Simulation summary

## trigonal Na12Sr2Ca(CN2)9 (space group P-3m1)
r2SCAN results
crystallographic density Dx: 2.50 g/cm3
ΔE vs. competing phases: -6 meV per atom
cohesive energy of the solid: 4.84 eV per atom